Computed values

PET-OMAD-S (machine-learned potential) run on monoclinic HfSi2N4 in Cc, monoclinic finished: ΔE_f = -1.27 eV/atom